First-principles data

the reaction MoO(C2H5)Cl2* → MoO(C2H4)Cl2* + H* on Mo(110) | harmonic transition-state theory on r²SCAN+rVV10//rev-vdW-DF2 (remark: the same calculation in rev-vdW-DF2 missed its lab check on barriers) | log10 of the forward rate constant in s⁻¹ (200 °C) 8.9 | log10 of the forward rate constant in s⁻¹ (300 °C) 9.6 | log10 of the forward rate constant in s⁻¹ (400 °C) 10.1 | log10 of the backward rate constant in s⁻¹ (300 °C, per site at unit coverages) 2.7
near-interface oxygen vacancy at SiO$_2$/4H-SiC(11-20), a-SiO$_2$ side, 4.0 Å from interface 2, site with 2 Si nearest neighbors | HSE06 hybrid DFT (remark: one site in one model) | net spin moment (charge state +2) 0.00 μB | shortest distance across the vacancy, Si-Si (charge state +2) 4.51 Å
an O vacancy with added S near the interface of amorphous Al2O3 on amorphous In3GaZn2O8, 0.4 Å into the amorphous In3GaZn2O8 from interface 1 | HISS (remark: one site in one model; a lower structure may be missing; the passivant doesn't stay bonded at the defect; includes a wider rearrangement of the stack; an unsure charge correction; not checked against measurements) | passivation reaction energy (negative if exothermic) exchanging atoms with orthorhombic S8 (Fermi level at mid-gap of amorphous In3GaZn2O8) -1.48 eV | passivation reaction energy (negative if exothermic) from H2S, releasing H2 (Fermi level at mid-gap of amorphous In3GaZn2O8) -0.99 eV
W_S point defect in suspended monolayer 2H-MoS$_2$ | HSE06 hybrid DFT (remark: such sites, shapes and spins missed their lab check) | net spin moment (charge +2) 0.0 μB | distance from the W atom to its nearest neighbour, S (charge +2) 2.45 Å | Bader charge of the W atom (charge +2) 0.73 e | net spin moment (charge +1) 1 μB | distance from the W atom to its nearest neighbour, Mo (charge +1) 2.52 Å | Bader charge of the W atom (charge +1) 0.70 e
gas-phase dissociation GeHMeCl⁻ → GeHCl + CH3⁻ | ωB97M-V//ωB97X-D3(BJ) (remark: not checked against measurements) | dissociation energy at 0 K 3.81 eV
amorphous Si$_3$N$_4$ surface terminated with 4.3 NH$_2$ and 4.3 NH per nm², etch step (*N)2(*NH)SiF + HF(g) → (*N)2SiF2 + *NH2 (HF breaking the Si-N back bond (to *NH), with a neighbouring group of the surface as the proton's relay), at the silicon atom that originally has one 1.61 Å Si-F bond and 1.70, 1.78 and 1.82 Å Si-N bonds, losing the 1.70 Å bond, 1.16 nm² per cell | HSE06-D3(BJ)//r²SCAN+rVV10 (remark: not checked against measurements; one patch of a glass that a learned potential made; one site of one small amorphous model; other bonds change too; the surface is metastable, as it has a lower form) | reaction energy (from the separated reactants to the product, at the best site found) 1.23 eV
amorphous In-Ga-Zn-O (In:Ga:Zn = 1:2:1), O atom (bonded to 2 Ga and 1 Zn; 3.98 Å from the defect) at an O vacancy holding one H (charge -1; as H on metal; the missing O was bonded to 3 Ga; nearest metals In at 1.6 Å, Zn at 1.7 Å, In at 2.6 Å, Ga at 2.7 Å and Zn at 3.9 Å) | LAK on r²SCAN geometries (remark: such values missed their lab check; a learned potential made the glass; metals trap two of the electrons, and in HSE06 such forms are almost never as stable as charge +1) | quadrupole coupling C_Q of ¹⁷O 5.51 MHz
N on O's site near the interface of amorphous HfO2 on amorphous InGaZn4O7, 0.5 Å into the amorphous InGaZn4O7 from interface 1 | HISS (remark: one site in one model; the same calculation in HSE06 missed its lab check) | transition level above valence band of amorphous InGaZn4O7 (+1/-1) 2.20 eV
step HI* + O* → OH* + I* on Ru(0001) with a preadsorbed O coverage of 11.8 nm⁻², slab area 1.02 × 10⁻¹⁴ cm² per cell | harmonic transition-state theory on rev-vdW-DF2 (remark: this method missed its lab check on clean surfaces' barriers) | log10 of the forward rate constant in s⁻¹ (200 °C, per site at unit coverages) 9.0 | log10 of the forward rate constant in s⁻¹ (300 °C, per site at unit coverages) 9.6 | log10 of the forward rate constant in s⁻¹ (400 °C, per site at unit coverages) 10.0 | log10 of the backward rate constant in s⁻¹ (300 °C, per site at unit coverages) 0.9
SiGe (F-43m) with Al on 3.12% of the Ge sites (7.3×10²⁰ cm⁻³), ordered alloy, periodic array of neutral dopants, at the undoped r2SCAN lattice, no spin-orbit coupling | TASK on r²SCAN geometries (remark: not checked against measurements) | Fermi level below the valence band edge (undoped host with as many holes in rigid bands) 0.329 eV | density of states at the Fermi level (undoped host with as many holes in rigid bands) 3.6e+21 per eV per cm³
HfO$_2$:Y,Nb (12.5 and 12.5 cat%, respectively) in the monoclinic P21/c phase, stress-free, Hf$_{24}$Y$_4$Nb$_4$O$_{64}$ SQS supercell, one configuration | GGA-PBEsol (remark: not checked against measurements) | energy relative to the polar Pca21 phase -41.0 meV per formula unit
bare TiN(100), MoOF4 adsorbed on a full inhibitor layer of butanethiol (bound by BuSH → C4H9S* + ½ H2; 5.6 per nm²), less one molecule per cell,, 1.78 nm² cell | transition-state theory on rev-vdW-DF2//r²SCAN+rVV10 (remark: not checked against measurements; it binds more strongly between the inhibitors; the adsorbed precursor is ionized, so this holds only at about one per cell; the reference layer relaxed to a lower form; with estimated vibrations) | Arrhenius activation energy of molecular desorption (400 °C) 0.50 eV | log10 of the rate constant of molecular desorption in s⁻¹ (250 °C) 11.1 | log10 of the rate constant of molecular desorption in s⁻¹ (400 °C) 12.2 | log10 of the rate constant of molecular desorption in s⁻¹ (550 °C) 12.8
hydroxylated (-111) surface of monoclinic HfO$_2$ with 2.3 terminal and 2.3 bridging OH groups per nm², C atom (bonded to 3 H and Al; C-Al 1.98 Å) of intact adsorbed AlMe2Cl, θ = 0.76 nm⁻² | r²SCAN ΔSCF on r²SCAN+rVV10 geometries (remark: not checked against measurements) | core-level C 1s binding-energy shift (relative to C bonded to 3 H and Al in gaseous AlMe2Cl) -1.58 eV | initial-state part of the C 1s shift (relative to C bonded to 3 H and Al in gaseous AlMe2Cl) -0.23 eV | final-state (screening) part of the C 1s shift (relative to C bonded to 3 H and Al in gaseous AlMe2Cl) -1.35 eV
reaction H$_2$O + In(OH)$_2$(OInF(OH)(H$_2$O))(H$_2$O) → InF(OH)$_2$(H$_2$O) + In(OH)$_3$(H$_2$O) in water, 1 M undissociated species in pure water, implicit solvent only | DLPNO-CCSD(T)/CBS//B3LYP-D4 plus ωB97M-V/SMD solvation (remark: checked against only a few measurements) | Gibbs energy of reaction at 25 °C 33.3 kJ/mol
clean Cu(111) compared with amorphous SiO$_2$ with an OH density of 4.1 nm⁻², initial uptake of TaCl5 after the inhibitor (dimethylamino)trimethylsilane (100 Pa; a layer with a one-molecule gap in each cell wherever it stays), partial pressure of the precursor: 10 Pa | transition-state theory on optB88-vdW//r²SCAN+rVV10 (no better than guessing on published processes) (remark: r2SCAN+rVV10 missed its lab check on sticking probabilities; first steps on ideal surfaces, not a film's selectivity; one patch of a glass that a learned potential made; the limits are for a further step that takes 1 s or no time; the slab has a lower form; this approach missed its lab check on selectivity) | lower limit of log10 of the uptake rate on Cu(111) over that on SiO2 (250 °C) -1.4 | upper limit of log10 of the uptake rate on Cu(111) over that on SiO2 (250 °C) 3.4
O$_3$ adsorbed on the clean β-Ga$_2$O$_3$(010) surface, coverage 0.73 × 10¹⁴ cm⁻², molecular state | RPBE-D3//r²SCAN+rVV10 (remark: the program warned about an electronic state; the gap nearly closes, so it's sensitive to the cell and method; the surface is metastable, as it has a lower form) | adsorption energy (negative if bound) -1.43 eV
the aqueous cleavage of the Si-C bond of Si(OSiH3)3-CH3 (a cluster model of a low-k organosilicate) by HF, 3 further explicit waters, etchant at 1 mol/L, direct path with no adduct | ωB97M-V/SMD//B3LYP-D4 (remark: this method missed its lab check) | electronic energy of the reactant complex relative to the separated reactants -21.8 kJ/mol | electronic energy of the transition state relative to the separated reactants (Si-F forms, Si-C breaks and 4 H transfers) 114.0 kJ/mol | electronic energy of the product complex relative to the separated reactants -122.6 kJ/mol
one Li atom on free-standing pristine monolayer InSe, where it lands, in a periodic sheet of 64 atoms | r²SCAN+rVV10 (remark: the spin state depends on the k-mesh) | highest filled level relative to the vacuum (on the atom's side) -3.92 eV | lowest empty level relative to the vacuum (on the atom's side) -3.86 eV
Co(CH$_2$CHCH) on Si-terminated CoSi$_2$(111) | rev-vdW-DF2 (remark: this method missed its lab check) | formation energy (against Co(s), CH4(g) and H2(g)) 2.47 eV
organosilica glass (SiCOH) with Si:CH3 = 3:1 (model composition Si$_{30}$C$_{10}$O$_{55}$H$_{30}$), one CO molecule | r²SCAN on r²SCAN+rVV10 geometries (remark: not checked against measurements; the glass is a bond-switching model; in some cells the gas only turns or shifts at the saddle, or the top is approximate, as no saddle converged, or a lower path may be missing) | barrier to permeation (highest point of the easiest path through the glass, relative to the free gas, median over 5 cells) 0.61 eV
InGaZnO$_4$ (amorphous, quench rate = 3 K/ps), O atom (bonded to 2 In and 1 Ga; 2.72 Å from the defect) at an O vacancy (charge 0; the missing O was bonded to 1 Ga and 2 Zn; nearest metals Ga at 1.4 Å, Zn at 1.8 Å, Zn at 1.9 Å, Ga at 2.9 Å and Ga at 3.0 Å) | r2SCAN meta-GGA (remark: such values missed their lab check; a learned potential made the glass) | quadrupole coupling C_Q of ¹⁷O 4.27 MHz | field-gradient asymmetry η 0.74
MoOCl4 adsorbed on bare RuO2(110), coverage 0.85 per nm², reacted: split into MoOCl3 (on O and Ru) and Cl (on Ru), 1 Mo-Cl bond opened | rev-vdW-DF2 (remark: the same calculation in r2SCAN+rVV10 missed its lab check; other products may be lower) | reactive adsorption energy from the gas (negative if exothermic) -3.28 eV
Si-terminated fluorite CoSi2(111) / MnP-type NiSi(010) junction, layers listed bottom to top, 9:4 commensurate supercell, up to 2.3% strain, close-packed directions misaligned by 14° between successive crystals | r2SCAN meta-GGA (remark: this method missed its lab check; an idealized interface) | work of adhesion (between the lower CoSi2 and the upper NiSi) 2.56 J/m²
homogeneous gas reaction in which MoO$_2$I$_2$ and Al(CH$_3$)$_2$Cl swap ligands to yield MoO$_2$ClI and Al(CH$_3$)$_2$I | PBE0-D3(BJ)//ωB97X-D3(BJ) (remark: not checked against measurements) | reaction enthalpy at 298 K 13.0 kJ/mol